{"compound": "LaSc2Ga3N6", "space_group": "P3m1", "method": "GGA-PBEsol", "density of states within about 0.4 eV of the Fermi level [states/eV per atom]": 0.120}
{"compound": "ordered Ta0.25Nb0.75O2", "space_group": "C2/m", "system": "at 5 GPa", "method": "GGA-PBEsol", "density of states within about 0.4 eV of the Fermi level [states/eV per atom]": 0.437}
{"compound": "Ta3SnTe6", "space_group": "P63/mcm", "method": "WC", "remark": "doubtful", "density of states within about 0.4 eV of the Fermi level [states/eV per atom]": 0.374}
{"compound": "Pt3Ag2Cu7", "space_group": "P-4m2", "method": "r²SCAN", "density of states within about 0.4 eV of the Fermi level [states/eV per atom]": 0.353}
{"compound": "TiMnFe4", "space_group": "P-6m2", "method": "GGA-PBE", "remark": "doubtful", "density of states within about 0.4 eV of the Fermi level [states/eV per atom]": 1.056, "spin polarisation near the Fermi level [%]": 12.50, "largest spin moment on one atom [μB]": 3.233}
{"compound": "AuCuMn2Sb2", "space_group": "Cm", "system": "+1% uniaxial strain along [001], other dimensions held", "method": "GGA-PBE", "density of states within about 0.4 eV of the Fermi level [states/eV per atom]": 0.352, "largest spin moment on one atom [μB]": 4.073, "energy relative to the unstrained cell [meV/atom]": 0.566, "uniaxial stress, positive in tension [GPa]": 1.018}
{"compound": "Au3Ag4In5", "space_group": "P3m1", "system": "+0.5% biaxial strain in the (0001) plane", "method": "optB88-vdW", "density of states within about 0.4 eV of the Fermi level [states/eV per atom]": 0.338}
{"compound": "Nb2WMoS8", "space_group": "Pmm2", "system": "+3% biaxial strain in the (010) plane, other dimensions held", "method": "rev-vdW-DF2", "density of states within about 0.4 eV of the Fermi level [states/eV per atom]": 0.408, "energy relative to the unstrained cell [meV/atom]": 25.64, "mean in-plane stress, positive in tension [GPa]": 7.178}
{"compound": "AgCu3Ru2S6", "space_group": "C2/m", "method": "rev-vdW-DF2", "density of states within about 0.4 eV of the Fermi level [states/eV per atom]": 0.728}
{"compound": "Cs2LiTe3", "space_group": "Cmcm", "method": "PW91", "remark": "doubtful", "density of states within about 0.4 eV of the Fermi level [states/eV per atom]": 0.434}
{"compound": "Au3Ag5Sn8", "space_group": "Pm", "method": "LDA+SOC", "density of states within about 0.4 eV of the Fermi level [states/eV per atom]": 0.349}
{"compound": "VCo2NiSi2", "space_group": "P21/m", "system": "-0.5% uniaxial strain along [001]", "method": "revPBE", "density of states within about 0.4 eV of the Fermi level [states/eV per atom]": 0.867}
{"compound": "WMo2ReS8", "space_group": "P-6m2", "method": "PBE+rVV10L", "density of states within about 0.4 eV of the Fermi level [states/eV per atom]": 0.253}
{"compound": "CuCr2O4", "space_group": "Fd-3m", "system": "+0.75% biaxial strain in the (111) plane", "method": "GGA-PBE", "remark": "doubtful", "density of states within about 0.4 eV of the Fermi level [states/eV per atom]": 0.515, "spin polarisation near the Fermi level [%]": 98.68}
{"compound": "V6O13", "space_group": "C2/m", "method": "LDA", "density of states within about 0.4 eV of the Fermi level [states/eV per atom]": 0.360, "spin polarisation near the Fermi level [%]": 50.71, "largest spin moment on one atom [μB]": 1.072}
{"compound": "LaCu4Al8", "space_group": "I4/mmm", "method": "GGA-PBE", "density of states within about 0.4 eV of the Fermi level [states/eV per atom]": 0.299}
{"compound": "Nb3Mo3Co7", "space_group": "R3m", "system": "+1% uniaxial strain along [0001]", "method": "LDA", "density of states within about 0.4 eV of the Fermi level [states/eV per atom]": 1.189, "energy relative to the unstrained cell [meV/atom]": 1.562, "uniaxial stress, positive in tension [GPa]": 4.194}
{"compound": "luberoite (Pt5Se4)", "method": "GGA-PBEsol", "density of states within about 0.4 eV of the Fermi level [states/eV per atom]": 0.328}
{"compound": "Ta2Nb2V2C5N", "space_group": "Pm", "system": "-1% biaxial strain in the (001) plane", "method": "LDA", "density of states within about 0.4 eV of the Fermi level [states/eV per atom]": 0.484}
{"compound": "Fe3CoPd3Ni5", "space_group": "Pmm2", "method": "r²SCAN", "density of states within about 0.4 eV of the Fermi level [states/eV per atom]": 0.587, "spin polarisation near the Fermi level [%]": -53.90, "largest spin moment on one atom [μB]": 3.327}
{"compound": "YB4", "space_group": "P4/mbm", "method": "GGA-PBEsol", "density of states within about 0.4 eV of the Fermi level [states/eV per atom]": 0.111}
{"compound": "TiCo6Pb3Si3", "space_group": "P3m1", "method": "GGA-PBE", "density of states within about 0.4 eV of the Fermi level [states/eV per atom]": 0.985}
{"compound": "Au2AgIn3Sn6", "space_group": "Cm", "method": "GGA-PBEsol", "density of states within about 0.4 eV of the Fermi level [states/eV per atom]": 0.413}
{"compound": "cubic SiP2", "method": "LDA", "density of states within about 0.4 eV of the Fermi level [states/eV per atom]": 0.129}